HSE run on MgCd2Hg2S5 (space group Imm2), (100) surface, 8.2 Å film finished: γ_surf = 0.35 J m-2
r²SCAN run on perovskite HfBaS3, (001) surface plane, d_slab = 13.8 Å (remark: doubtful: it includes the strain energy of another functional's geometry) finished: γ_surf = 0.65 J m-2
r2SCAN+SOC run on hexagonal Hf2Se (space group P63/mmc), (0001) surface plane, d_slab = 12.2 Å (remark: doubtful: it includes the strain energy of another functional's geometry) finished: γ_surf = 2.67 J m-2
GGA-PBEsol run on tetragonal In3Ti2 (space group P4/m), (100) surface plane, d_slab = 10.1 Å finished: γ_surf = 1.35 J m-2
rev-vdW-DF2 run on trigonal ordered In0.75Ga0.25As (space group P3m1), (11-20) surface plane, d_slab = 4.2 Å (remark: doubtful: it includes the strain energy of another functional's geometry) finished: γ_surf = 0.47 J m-2
HSE run on Fe2CoNi (space group R3m), (11-20) surface, 7.4 Å film (remark: doubtful: it includes the strain energy of another functional's geometry) finished: γ_surf = 1.61 J m-2
r2SCAN+rVV10 run on orthorhombic IrPTe (space group Pmn21), (100) surface plane, d_slab = 9.6 Å (remark: doubtful: it includes the strain energy of another functional's geometry) finished: γ_surf = 1.62 J m-2
optPBE-vdW run on La2Pd6B (space group R-3m), (0001) surface, 20.5 Å film (remark: doubtful: it includes the strain energy of another functional's geometry) finished: γ_surf = 1.00 J m-2
SCAN+rVV10 run on monoclinic ZrCu2Na2S4 (space group C2/m), (010) surface plane, d_slab = 7.4 Å (remark: doubtful: it includes the strain energy of another functional's geometry) finished: γ_surf = 0.82 J m-2
HSE run on δ-Al3Pd2, (10-10) surface plane, d_slab = 18.2 Å (remark: doubtful: it includes the strain energy of another functional's geometry) finished: γ_surf = 1.91 J m-2
PET-OMAD-S (machine-learned potential) run on trigonal ordered YPt2In0.5Ga0.5 (space group P-3m1), (10-10) surface plane, d_slab = 7.7 Å finished: γ_surf = 1.72 J m-2
r²SCAN run on monoclinic Al2CoSi2 (space group C2/m), (010) surface plane, d_slab = 5.5 Å finished: γ_surf = 1.48 J m-2
r²SCAN run on trigonal Sn6Au3Ni2Pd (space group P-3m1), (10-10) surface plane, d_slab = 3.6 Å finished: γ_surf = 0.81 J m-2
r2SCAN+SOC run on Y3Si (space group Pnma), (010) surface, 9.0 Å film (remark: doubtful: it includes the strain energy of another functional's geometry) finished: γ_surf = 1.16 J m-2
GGA-PBEsol run on CsPbAs (space group R3m), (010) surface, 15.3 Å film finished: γ_surf = 0.35 J m-2
LDA run on YRh2B2C (space group I4/mmm), (100) surface, 3.7 Å film (remark: doubtful: it includes the strain energy of another functional's geometry) finished: γ_surf = 2.22 J m-2